We ran DFT (PBEsol) on monoclinic La4O12SSe [No. 5] (remark: doubtful) and found that its directionally averaged hole effective mass (harmonic mean) is 3.266 m0.
When tetragonal HfO6Pb2Zr [No. 123] is calculated with DFT (PBEsol) (remark: doubtful), the directionally averaged hole effective mass (harmonic mean) is 0.462 m0.
We ran PBE+D3(BJ) on monoclinic Br4Cl4HfZr [No. 3] (remark: doubtful) and found that its directionally averaged hole effective mass (harmonic mean) is 1.614 m0.
We ran DFT (PBEsol) on orthorhombic ordered Sc0.8In0.2N [No. 71] and found that its directionally averaged hole effective mass (harmonic mean) is 0.459 m0, its arithmetic mean of the Voigt and Reuss shear moduli is 141.8 GPa, its VRH-averaged elastic modulus E is 346.0 GPa, its VRH Poisson's ratio is 0.220 and its speed of sound (longitudinal, polycrystalline) is 8.650 km/s.
When a 2D form of β-ClNZr (3L) is calculated with PBE+D3(BJ), the directionally averaged hole effective mass (harmonic mean) is 1.202 m0.
When a sheet of InGaSeTe [P3m1] (1 layer) is calculated with PBE+D3(BJ), the directionally averaged hole effective mass (harmonic mean) is 3.062 m0.
When tetragonal HfO12Pb4SnZr2 [No. 107] is calculated with DFT (PBE), the directionally averaged hole effective mass (harmonic mean) is 0.783 m0.
We ran DFT (PBEsol) on monoclinic ordered Ta0.75Nb0.25N [No. 5] and found that its directionally averaged hole effective mass (harmonic mean) is 0.168 m0, its arithmetic mean of the Voigt and Reuss shear moduli is 265.2 GPa, its VRH-averaged elastic modulus E is 637.7 GPa, its highest zone-center phonon frequency of the computed cell is 605.5 1/cm, its energy of mixing ΔE_mix (reference states: NbN and TaN, both in space group I41md) is -2.621 meV per atom and its VRH Poisson's ratio is 0.202.
When triclinic ordered Ta1.5Nb0.5O5 [No. 1] is calculated with r2SCAN meta-GGA, the directionally averaged hole effective mass (harmonic mean) is 3.801 m0.
We ran DFT (PBE) on rhombohedral CdGeO6SnZn [No. 146] (remark: doubtful) and found that its directionally averaged hole effective mass (harmonic mean) is 3.294 m0.
We ran PBE+D3(BJ) on Hf2ZrS3Se3 [Cm] and found that its directionally averaged hole effective mass (harmonic mean) is 0.267 m0, its arithmetic mean of the Voigt and Reuss shear moduli is 26.88 GPa, its VRH-averaged elastic modulus E is 65.00 GPa and its VRH Poisson's ratio is 0.209.
When a 2D form of orthorhombic ordered SnS0.5Se0.5 [No. 38] (2L) is calculated with r²SCAN+rVV10 (remark: doubtful), the directionally averaged hole effective mass (harmonic mean) is 0.129 m0.
When trigonal CdMg4Se6Zn [No. 156] is calculated with r²SCAN+D4, the directionally averaged hole effective mass (harmonic mean) is 0.540 m0 and the energy of mixing ΔE_mix (reference states: CdZn5Se6 and CdMg5Se6, both in space group P3m1) is 8.675 meV per atom.
We ran DFT-LDA on monoclinic ordered Mg0.2Cd0.8Se [No. 8] and found that its directionally averaged hole effective mass (harmonic mean) is 0.208 m0.
When monoclinic Cd3S3SeZn [No. 8] is calculated with DFT (PBEsol), the directionally averaged hole effective mass (harmonic mean) is 0.293 m0 and the energy of mixing ΔE_mix (reference states: Zn4S3Se and Cd4S3Se, both in space group Cm) is 14.63 meV per atom.
When a 2D form of δ-GaSe (2L) is calculated with GLLB-SC, the directionally averaged hole effective mass (harmonic mean) is 2.071 m0.
When trigonal Cs3I9Pb2Sn [No. 164] is calculated with r2SCAN meta-GGA, the directionally averaged hole effective mass (harmonic mean) is 0.116 m0.
When rhombohedral AsK4PZn [No. 160] is calculated with DFT (PBEsol) (remark: doubtful), the directionally averaged hole effective mass (harmonic mean) is 2.156 m0.
When a 2D form of hexagonal BN [No. 187] (1-layer slab) is calculated with DFT-LDA, the directionally averaged hole effective mass (harmonic mean) is 0.619 m0.
When a 2D form of rhombohedral BiSbTe3 [No. 160] (1-layer slab) is calculated with PBE+rVV10L, the directionally averaged hole effective mass (harmonic mean) is 0.381 m0.
We ran DFT (PBEsol) on tetragonal AlInK2Te4 [No. 121] and found that its directionally averaged hole effective mass (harmonic mean) is 0.593 m0, its arithmetic mean of the Voigt and Reuss shear moduli is 12.49 GPa, its VRH-averaged elastic modulus E is 31.11 GPa, its highest zone-center phonon frequency of the computed cell is 298.1 1/cm, its energy of mixing ΔE_mix (reference states: KInTe2 and KAlTe2, both in space group I4/mcm) is 2.552 meV per atom and its VRH Poisson's ratio is 0.245.
When monoclinic Hf2S4Se2Zr [No. 12] is calculated with DFT-LDA, the directionally averaged hole effective mass (harmonic mean) is 0.456 m0.
When monoclinic AlAs2Ga2P [No. 8] is calculated with PBEsol+D3(BJ), the directionally averaged hole effective mass (harmonic mean) is 0.198 m0.
We ran PBE+D4 on triclinic Al5As12Ga4In3 [No. 1] and found that its directionally averaged hole effective mass (harmonic mean) is 0.123 m0.
We ran PBE+D3(BJ) on Be2CdZnTe4 [Cm] and found that its directionally averaged hole effective mass (harmonic mean) is 0.286 m0.
When a 2D form of monoclinic ordered HfS1.5Se0.5 [No. 8] (1-layer slab) is calculated with DFT-LDA, the directionally averaged hole effective mass (harmonic mean) is 0.201 m0.
We ran optB88-vdW on monoclinic GeO8SiSn2 [No. 10] and found that its directionally averaged hole effective mass (harmonic mean) is 1.479 m0.
When trigonal B6NP5 [No. 157] is calculated with DFT-LDA, the directionally averaged hole effective mass (harmonic mean) is 0.392 m0.
We ran r2SCAN meta-GGA on triclinic Al3As4Ga2InP2 [No. 1] and found that its directionally averaged hole effective mass (harmonic mean) is 0.241 m0.
When tetragonal HLaS [No. 129] is calculated with r2SCAN meta-GGA, the directionally averaged hole effective mass (harmonic mean) is 0.504 m0.
We ran DFT (PBEsol) on monoclinic Cd3HgMgSe5 [No. 8] and found that its directionally averaged hole effective mass (harmonic mean) is 0.142 m0.
We ran mBJ on monoclinic Cd5HgS3Se3 [No. 6] and found that its directionally averaged hole effective mass (harmonic mean) is 0.411 m0.